Computed values

α-Ga<sub>4</sub>GeO<sub>8</sub>, +6.75% shear strain between [010] and [001]
functional: DFT (r2SCAN)
mean distance to the nearest neighbour: 1.849 Å
shortest distance from O to its first shell of neighbours: 1.820 Å
longest distance from O to its first shell of neighbours: 2.115 Å

AuCu3-type MgPd<sub>3</sub>
functional: DFT-PBEsol
mean distance to the nearest neighbour: 2.764 Å
lattice constant a: 3.908 Å
mean distance from the Pd site to its 12 nearest neighbours: 2.764 Å

Zr<sub>3</sub>S<sub>2</sub>Se<sub>4</sub>, sheet
functional: DFT-PBE
mean distance to the nearest neighbour: 2.624 Å
height between the outermost atoms: 3.231 Å
lattice constant a: 3.758 Å
lattice constant b: 19.49 Å
mean distance from the Zr site to its 6 nearest neighbours: 2.658 Å

B2 HfCo (Pm-3m), on the lattice of HfRu
functional: DFT-PBEsol
mean distance to the nearest neighbour: 2.774 Å
mean distance from the Co site to its 8 nearest neighbours: 2.774 Å

BaMo<sub>2</sub>As<sub>2</sub> (#139), on the lattice of BaCr2As2
functional: DFT-PBE
mean distance to the nearest neighbour: 2.728 Å
mean distance from the Mo site to its 8 nearest neighbours: 2.694 Å

ordered Hf<sub>0.75</sub>Ti<sub>0.25</sub>S<sub>0.25</sub>Se<sub>1.75</sub>, sheet
functional: DFT-PBEsol
mean distance to the nearest neighbour: 2.578 Å
height between the outermost atoms: 3.256 Å
lattice constant a: 3.645 Å
lattice constant b: 12.61 Å
mean distance from the Ti site to its 6 nearest neighbours: 2.544 Å

Cd2Zn3O5 (R3m), on the lattice of Mg2Zn3O5
functional: DFT-PBE
mean distance to the nearest neighbour: 1.951 Å
mean distance from the Cd site to its 4 nearest neighbours: 2.109 Å

CTe<sub>3</sub>Se (#8), on the lattice of CTe3S
functional: rev-vdW-DF2
mean distance to the nearest neighbour: 2.417 Å
mean distance from the Se site to its 2 nearest neighbours: 2.701 Å

TaZn<sub>2</sub> (#227), +1% uniaxial strain along [111], other dimensions held
functional: DFT-PBE
mean distance to the nearest neighbour: 2.657 Å
shortest distance from Zn to its first shell of neighbours: 2.510 Å
longest distance from Zn to its first shell of neighbours: 2.526 Å

KW<sub>3</sub>O<sub>9</sub> (#183), +2.4% uniaxial strain along [0001], other dimensions held
functional: DFT-PBE
mean distance to the nearest neighbour: 2.044 Å
shortest distance from W to its first shell of neighbours: 1.931 Å
longest distance from W to its first shell of neighbours: 1.974 Å

ordered Mg<sub>0.5</sub>Cd<sub>0.25</sub>Zn<sub>0.25</sub>O (#156), +2.25% shear strain between [1-100] and [0001]
functional: DFT-PBEsol
mean distance to the nearest neighbour: 1.992 Å
shortest distance from Mg to its first shell of neighbours: 1.963 Å
longest distance from Mg to its first shell of neighbours: 2.000 Å

VO<sub>2</sub> (vanadium dioxide), sheet
functional: DFT-PBEsol
mean distance to the nearest neighbour: 1.931 Å
height between the outermost atoms: 2.006 Å
lattice constant a: 2.857 Å
mean distance from the O site to its 3 nearest neighbours: 1.931 Å

SbB7N8 (Imm2), on the lattice of AlB7N8
functional: PBE+D3(BJ)
mean distance to the nearest neighbour: 1.472 Å
mean distance from the Sb site to its 3 nearest neighbours: 1.773 Å

Sr3Ru2O5Br2 (I4/mmm), +3% biaxial strain in the (001) plane, other dimensions held
functional: DFT-PBEsol
mean distance to the nearest neighbour: 2.307 Å
shortest distance from Sr to its first shell of neighbours: 2.512 Å
longest distance from Sr to its first shell of neighbours: 2.919 Å

CuGaW<sub>2</sub>O<sub>8</sub> (#3), +0.75% shear strain between [001] and [010]
functional: DFT-PBEsol
mean distance to the nearest neighbour: 1.890 Å
shortest distance from Cu to its first shell of neighbours: 2.039 Å
longest distance from Cu to its first shell of neighbours: 2.192 Å

ordered W<sub>0.5</sub>Mo<sub>0.5</sub>S<sub>1.5</sub>Se<sub>0.5</sub> (#156), +3% uniaxial strain along [1-100], other dimensions held
functional: PBE+D3(BJ)
mean distance to the nearest neighbour: 2.430 Å
shortest distance from W to its first shell of neighbours: 2.410 Å
longest distance from W to its first shell of neighbours: 2.547 Å

ordered Mg<sub>0.25</sub>Cd<sub>0.25</sub>Zn<sub>0.5</sub>Se (#156), on the lattice of MgCdZn2S4
functional: DFT-PBE
mean distance to the nearest neighbour: 2.410 Å
mean distance from the Se site to its 4 nearest neighbours: 2.443 Å

WMoSe2Te2 (P3m1), +1.5% uniaxial strain along [11-20], other dimensions held
functional: rev-vdW-DF2
mean distance to the nearest neighbour: 2.613 Å
shortest distance from W to its first shell of neighbours: 2.561 Å
longest distance from W to its first shell of neighbours: 2.733 Å

PbZrSe<sub>3</sub> (#99), on the lattice of PbZrS3
functional: DFT-PBE
mean distance to the nearest neighbour: 2.609 Å
mean distance from the Se site to its first shell of neighbours: 2.569 Å

Be<sub>2</sub>MgZn<sub>2</sub>O<sub>5</sub> (#8), +3% biaxial strain in the (001) plane, other dimensions held
functional: DFT-PBEsol
mean distance to the nearest neighbour: 1.791 Å
shortest distance from Zn to its first shell of neighbours: 1.977 Å
longest distance from Zn to its first shell of neighbours: 2.023 Å

FeCoMnNi (#47), +2% uniaxial strain along [100], other dimensions held
functional: DFT-PBEsol
mean distance to the nearest neighbour: 2.451 Å
shortest distance from Co to its first shell of neighbours: 2.451 Å
longest distance from Co to its first shell of neighbours: 2.474 Å

ordered PbZr<sub>0.5</sub>Hf<sub>0.5</sub>O<sub>3</sub> (#123), on the lattice of Pb2ZrTiO6
functional: DFT-PBE
mean distance to the nearest neighbour: 2.202 Å
mean distance from the Hf site to its 6 nearest neighbours: 2.035 Å

InGaNAs (#160), +3% uniaxial strain along [11-20], other dimensions held
functional: DFT-PBEsol
mean distance to the nearest neighbour: 2.239 Å
shortest distance from In to its first shell of neighbours: 2.173 Å
longest distance from In to its first shell of neighbours: 2.173 Å

ZrGe<sub>2</sub> (zirconium digermanide) (#63), +3.6% uniaxial strain along [100], other dimensions held
functional: DFT-PBEsol
mean distance to the nearest neighbour: 2.711 Å
shortest distance from Zr to its first shell of neighbours: 2.797 Å
longest distance from Zr to its first shell of neighbours: 3.141 Å